Computed values

Within HSE06 on r2SCAN+rVV10 geometries, polar Pca2₁ HfO2 containing Sr on 6.25% of cation sites together with compensating O-site vacancies on 3.12% of O sites ((001) layer under equibiaxial strain of -2%, one Hf30Sr2O62 special quasi-random cell, domain-wall-free polarization reversal through the tetragonal phase) (remark: not checked against measurements; the tetragonal structure is distorted) is found to have a ΔEsw (switching barrier) of 70.9 meV per formula unit.
tantalum mononitride(110) surface (Fm-3m) (15.5 Å slab, a cut that shares one atomic plane's atoms between the two sides, with N outermost on one side and Ta on the other, reconstructed in a cell of 3.11 × 8.79 Å, on the side cut with Ta outermost, for the Ta atom 0.50 Å below the outermost atom) was studied in DFT-r2SCAN (remark: in r2SCAN the structure is unstable, or nearly so, even before it's strained; may depend on the slab's thickness; r2SCAN probably overstates the clean faces' magnetism; the clean faces are a reconstruction, which may need heat to form; the slab may have begun to change phase, so it may depend on the thickness; the slab has begun to turn into another phase), where its QTAIM atomic charge equals 0.48 e and its minimum Ta-N distance equals 1.992 Å.
Si3H8* → SiH3SiHSiH3* + H* over Si-terminated tetragonal MoSi2(112) in the presence of 2.4 (CH3)3CN per nm² (cell cross-section 1.65 nm^2) was studied in harmonic transition-state theory on optB88-vdW//rev-vdW-DF2 (remark: the same calculation in rev-vdW-DF2 missed its lab check on clean surfaces' barriers; the barrier may be too low, as DFT didn't follow the whole path), where its log10 k_fwd (s⁻¹) at 200 °C equals 3.8, its log10 k_fwd (s⁻¹) at 300 °C equals 5.1, its log10 k_fwd (s⁻¹) at 400 °C equals 6.1 and its log₁₀ of the reaction probability per gas-surface collision at 300 °C, without blocking by the layer equals -6.8.
Within r2SCAN+rVV10, an orthorhombic (Pca2_1) Hf0.5Zr0.5O2(001) ferroelectric capacitor with V(111) electrodes at zero bias (thickness 8 cation planes, chemically ordered alloy, bcc-V strained in plane to the ferroelectric, atomically sharp interfaces, monodomain, polarization with respect to the cubic fluorite phase) (remark: not checked against measurements; an electrode reconstructed) is found to have an internal electric field along the film normal (positive along the polarization) of 1.2 MV/cm.
Within DFT-r2SCAN, an O atom (bonded to 2 In, 1 Ga and 1 Zn; 3.37 Å from the defect) at two interstitial H from a split H2 (charge 0; as one H on metal and a hydroxyl; the metals nearest to either H are Zn at 1.9 Å, In at 1.9 Å, Ga at 2.4 Å, In at 2.5 Å and Zn at 3.2 Å) in low-density amorphous InGaZnO4 (4.75 g/cm³) (remark: not checked against measurements; a learned potential made the glass; with the core hole its sign may differ) is found to have a ΔEB(O 1s, initial state) with respect to the pristine-film O average of 0.67 eV and a defect-induced initial-state shift in the O 1s binding energy of the same atom of 0.26 eV.
Within r2SCAN with HSE06 band edges, an Au interstitial in ordered Mg0.125Zn0.875Se (F-43m) (ordered alloy, at the chemical-potential limit that minimizes the defect formation energy, μ_Au = 0 eV referenced to the element) (remark: a lower state may be missing; not checked against measurements) is found to have an E_form at the VBM (q = +1) of 0.66 eV, an E_form at the VBM (q = 0) of 3.03 eV, an E_form at the VBM (q = -1) of 5.43 eV and a formation energy with the Fermi level at midgap of 1.90 eV.
Within DFT-HSE06, a Sb-on-Y substitution in cubic yttrium(III) oxide (on Y bonded to 6 O at 2.28 Å on average, magnetization 1 μB per cell at charge -3 and 0 μB per cell at charge -4) (remark: it has rearranged away from the named sites; one charge is never the lowest (negative U); the same atoms are lower as another defect; the host also self-traps holes; such energies were too low in their lab check) is found to have a vertical photoluminescence energy for hole capture at charge -4 of 4.01 eV.
A Ga atom (neighbours O at 1.82, 1.83, 1.86 and 1.89 Å; nearest metal Ga at 2.90 Å; 4.24 Å from the defect) at an O vacancy with one H 2.5 Å away (charge 0; as H on metal; the missing O was bonded to 2 Ga and 1 Zn; the metals nearest to the vacant site are Ga at 1.7 Å, Ga at 1.8 Å, Zn at 2.4 Å, Ga at 2.9 Å and Ga at 3.1 Å) in a-GaZnO (Ga:Zn = 5:1) was studied in LAK on r2SCAN geometries (remark: not checked against measurements; a learned potential made the glass; the isotropic part lacks core polarization; this form is never the stable one in HSE06), where its isotropic hyperfine parameter for ⁶⁹Ga equals 20.8 MHz, its smallest-magnitude principal value of the ⁶⁹Ga hyperfine tensor equals 18.7 MHz, its principal ⁶⁹Ga HFCC (middle in magnitude) equals 19.2 MHz and its largest-magnitude ⁶⁹Ga A-tensor principal component equals 24.5 MHz.
Pt hopping between interstitial positions in iridium monosilicide (Pnma) (b is the shortest and c the longest lattice vector) was studied in DFT-r2SCAN, where its Q_Bader(Pt), lowest-energy state equals -0.76 e, its magnetic moment of Pt in the lowest-energy state equals 0 μB, its defect relaxation volume in the ground state equals 20.6 Å^3, its d_min(Pt-Si) in the lowest-energy configuration equals 2.43 Å and its d_min(Pt-Ir) in the lowest-energy configuration equals 2.77 Å.
Within DD-PBE0 on HSE06 geometries, Zr on Al's site next to Zr on Al's site in wurtzite AlN (P63mc) (charge +1, spin 1/2, about Cs symmetry) is found to have a total net spin on aluminum atoms of 0.12 electrons, a total net spin on nitrogen atoms of 0.28 electrons and a total net spin on zirconium atoms of 0.60 electrons.
Within DFT-PBEsol, the band of the O-H stretch of OH bonded to Si (the lower in wavenumber of 2 such; 2 modes per cell) at the reacting site after the step O-HfCl3* + Me2NNH2 → O-HfCl2(NHNMe2)* + HCl (earlier: HfCl4 binds at O-H and loses Cl as HCl) on α-cristobalite SiO2(101) with 4.9 single silanols per nm² (1.6 nm² cell) (remark: such values missed their lab check in r2SCAN+rVV10; the product may have lower forms) is found to have a harmonic vibrational frequency (intensity-weighted average) of 3639 cm^-1.
Within transition-state theory with Eckart tunneling on ωB97M-V//ωB97X-D3(BJ), the gas-phase protolysis WH(CH3O)Cp2 + CH3OH → W(CH3O)2Cp2 + H2 (remark: this method missed its lab check on rates) is found to have a log10 per-collision reaction probability (HPL, 100 °C) of -33.1, a log10 per-collision reaction probability (HPL, 200 °C) of -27.2, a log10 per-collision reaction probability (HPL, 300 °C) of -23.3 and a log10 per-collision reaction probability (HPL, 400 °C) of -20.5.